Computed values

[r2SCAN on r2SCAN+rVV10 geometries] 2H-WS2 (P63/mmc) with Sb on 2.08% of the S sites (7.7×10²⁰ cm⁻³), bulk layered crystal, periodic array of neutral dopants, at the undoped r2SCAN+rVV10 lattice, no spin-orbit coupling (remark: the same calculation in HSE06 missed its lab check): optical effective mass along c (undoped host with as many holes in rigid bands) = 0.957 m_e, optical effective mass perpendicular to c (undoped host with as many holes in rigid bands) = 0.728 m_e
[TASK on r2SCAN geometries] Sb_Ge-doped rutile-type GeO2 (P42/mnm) at 6.25% Ge-site occupancy (2.2×10^21 cm^-3), non-SOC calculation, ordered array of neutral impurities, host at its undoped r2SCAN lattice constants (remark: the same calculation in HSE06 missed its lab check): optical effective mass along c (undoped host with as many electrons in rigid bands) = 0.505 m_e, optical effective mass perpendicular to c (undoped host with as many electrons in rigid bands) = 0.595 m_e
[LAK on r2SCAN geometries] Zn2SnO4 (P4122) with Mo on 3.12% of the Zn sites (7.7×10²⁰ cm⁻³), periodic array of neutral dopants, site beside 6 O, at the undoped r2SCAN lattice, no spin-orbit coupling (remark: the same calculation in HSE06 missed its lab check): optical effective mass along c (undoped host with as many electrons in rigid bands) = 0.403 m_e, optical effective mass perpendicular to c (undoped host with as many electrons in rigid bands) = 0.398 m_e
[TASK on r2SCAN+rVV10 geometries] 2H-MoSe2 (P63/mmc) with I on 6.25% of the Se sites (2.0×10²¹ cm⁻³), bulk layered crystal, periodic array of neutral dopants, at the undoped r2SCAN+rVV10 lattice, no spin-orbit coupling (remark: the same calculation in HSE06 missed its lab check): optical effective mass along c (undoped host with as many electrons in rigid bands) = 1.29 m_e, optical effective mass perpendicular to c (undoped host with as many electrons in rigid bands) = 0.747 m_e
[TASK on r2SCAN geometries] rutile GeO2 (P42/mnm) with a 1.04% F fraction on the O sublattice (7.5×10²⁰ cm⁻³), non-SOC calculation, ordered array of neutral impurities, host at its undoped r2SCAN lattice constants (remark: the same calculation in HSE06 missed its lab check): optical effective mass along c (undoped host with as many electrons in rigid bands) = 0.375 m_e, optical effective mass perpendicular to c (undoped host with as many electrons in rigid bands) = 0.460 m_e
[LAK on r2SCAN geometries] InAlP2 (P-4m2) with Te replacing 1.56% of the P atoms, i.e. 3.4×10²⁰ Te atoms per cm³, periodically doped ordered alloy, neutral impurities, r2SCAN cell parameters from before doping, excluding SOC (remark: the same calculation in HSE06 missed its lab check): optical effective mass along c (undoped host with as many electrons in rigid bands) = 0.331 m_e, optical effective mass perpendicular to c (undoped host with as many electrons in rigid bands) = 0.555 m_e
[TASK on r2SCAN geometries] α-Ga2O3 (R-3c) with Zr on 1.56% of the Ga sites (6.5×10²⁰ cm⁻³), periodic array of neutral dopants, at the undoped r2SCAN lattice, no spin-orbit coupling (remark: the same calculation in HSE06 missed its lab check): optical effective mass along c (undoped host with as many electrons in rigid bands) = 0.401 m_e, optical effective mass perpendicular to c (undoped host with as many electrons in rigid bands) = 0.382 m_e
[DFT (r2SCAN)] InAlP2 (P-4m2) with Mg on 6.25% of the In sites (6.8×10²⁰ cm⁻³), ordered alloy, periodic array of neutral dopants, at the undoped r2SCAN lattice, no spin-orbit coupling (remark: the same calculation in HSE06 missed its lab check): optical effective mass along c (undoped host with as many holes in rigid bands) = 0.747 m_e, optical effective mass perpendicular to c (undoped host with as many holes in rigid bands) = 0.625 m_e
[DFT (r2SCAN)] InAlP2 (space group P-4m2) with 12.5% of the In atoms replaced by Cd (1.4×10²¹ cm⁻³), periodically doped ordered alloy, neutral impurities, r2SCAN cell parameters from before doping, excluding SOC (remark: the same calculation in HSE06 missed its lab check): optical effective mass along c (undoped host with as many holes in rigid bands) = 0.723 m_e, optical effective mass perpendicular to c (undoped host with as many holes in rigid bands) = 0.680 m_e
[DFT (r2SCAN)] ZnO (P63mc) with H on 1.39% of the O sites (5.9×10²⁰ cm⁻³), periodic array of neutral dopants, at the undoped r2SCAN lattice, no spin-orbit coupling (remark: the same calculation in HSE06 missed its lab check): optical effective mass along c (undoped host with as many electrons in rigid bands) = 0.385 m_e, optical effective mass perpendicular to c (undoped host with as many electrons in rigid bands) = 0.401 m_e
[r2SCAN on r2SCAN+rVV10 geometries] γ-InSe:Cd (R3m) with 6.25% of In replaced by Cd (1.1 × 10^21 cm^-3), layered bulk, q = 0 dopants in a periodic supercell, site adjacent to 3 Se and 1 In on the −z side of its layer, cell fixed at the host r2SCAN+rVV10 lattice, dopant site 3m, spin-orbit coupling not included (remark: the same calculation in HSE06 missed its lab check; another form is close in energy, and other methods may prefer it): optical effective mass along c (undoped host with as many holes in rigid bands) = 0.333 m_e, optical effective mass perpendicular to c (undoped host with as many holes in rigid bands) = 1.35 m_e
[LAK on r2SCAN geometries] rutile GeO2 (P42/mnm) with Cl on 1.04% of the O sites (7.5×10²⁰ cm⁻³), periodic array of neutral dopants, at the undoped r2SCAN lattice, no spin-orbit coupling (remark: the same calculation in HSE06 missed its lab check): optical effective mass along c (undoped host with as many electrons in rigid bands) = 0.360 m_e, optical effective mass perpendicular to c (undoped host with as many electrons in rigid bands) = 0.449 m_e
[LAK on r2SCAN geometries] hexagonal ZnO (P63mc) with Bi substituting for 2.78% of the Zn atoms (1.2×10²¹ cm⁻³), non-SOC calculation, ordered array of neutral impurities, host at its undoped r2SCAN lattice constants (remark: the same calculation in HSE06 missed its lab check): optical effective mass along c (undoped host with as many electrons in rigid bands) = 0.458 m_e, optical effective mass perpendicular to c (undoped host with as many electrons in rigid bands) = 0.475 m_e
[LAK on r2SCAN+rVV10 geometries] γ-InSe:Br (R3m) with 2% of Se replaced by Br (3.4 × 10^20 cm^-3), bulk layered crystal, ordered array of neutral dopants, site bonded to 3 In in the upper half of its layer (along z), undoped r2SCAN+rVV10 lattice, site symmetry 3m, no SOC (remark: the same calculation in HSE06 missed its lab check; another form is close in energy, and other methods may prefer it): optical effective mass along c (undoped host with as many electrons in rigid bands) = 0.295 m_e, optical effective mass perpendicular to c (undoped host with as many electrons in rigid bands) = 0.337 m_e
[TASK on r2SCAN geometries] vanadium-doped P6₃mc ZnO with 1.39% substitution on the zinc sublattice (5.9×10²⁰ dopant atoms/cm³), non-SOC calculation, ordered array of neutral impurities, host at its undoped r2SCAN lattice constants (remark: the same calculation in HSE06 missed its lab check): optical effective mass along c (undoped host with as many electrons in rigid bands) = 0.386 m_e, optical effective mass perpendicular to c (undoped host with as many electrons in rigid bands) = 0.404 m_e
[TASK on r2SCAN geometries] InAlP2 (P-4m2) with S replacing 1.56% of the P atoms, i.e. 3.4×10²⁰ S atoms per cm³, periodically doped ordered alloy, neutral impurities, r2SCAN cell parameters from before doping, excluding SOC (remark: the same calculation in HSE06 missed its lab check): optical effective mass along c (undoped host with as many electrons in rigid bands) = 0.390 m_e, optical effective mass perpendicular to c (undoped host with as many electrons in rigid bands) = 0.590 m_e